Simulation summary

* AuCu2Zn in I4/mmm, (100) surface, 5.6 Å film: r2SCAN+SOC specific surface energy 1.4 J/m2
* Ti3Mo (110) surface in Imma, thickness t = 4.5 Å: DFT (PBEsol) specific surface energy 2.1 J/m2
* TlCdAsBr6 in P312, (11-20) surface, 3.5 Å film: SevenNet-l3i5 (machine-learned potential) specific surface energy 0.1 J/m2
* HgZn3S3Te (11-20) surface in P3m1, thickness t = 4.0 Å: hybrid DFT (HSE06) specific surface energy 0.2 J/m2
* MnPdGa2 (110) surface in P4/mmm, thickness t = 5.9 Å: DFT (PBEsol) specific surface energy 1.5 J/m2
* ScSeS in P21, (100) surface, 3.7 Å film: WC (remark: doubtful: it includes the strain energy of another functional's geometry) specific surface energy 0.6 J/m2
* kotulskite (palladium monotelluride) in P63/mmc, (10-10) face, thickness t = 14.4 Å: hybrid DFT (HSE06) (remark: doubtful: it includes the strain energy of another functional's geometry) specific surface energy 0.4 J/m2
* Ba2Ag2Sn (010) surface in C2/c, thickness t = 9.4 Å: BLYP+D3 (remark: doubtful: it includes the strain energy of another functional's geometry) specific surface energy 1.1 J/m2